cyclo[CH₂CH₂CH₂CHCH]* ⟶ cyclo[CH₂CH₂CHCHCH]* + H* on RuAl(100) with Al termination by rev-vdW-DF2 (remark: this method missed its lab check) => activation energy from the adsorbed reactant 0.90 eV, saddle-point energy with respect to the gaseous reactant -0.15 eV
the reaction AlH(CH3)Cl* → AlHCl* + CH3* on Al/Sc-terminated Al3Sc(111) by RPBE//rev-vdW-DF2 => activation energy from the adsorbed reactant 0.75 eV, saddle-point energy with respect to the gaseous reactant -0.27 eV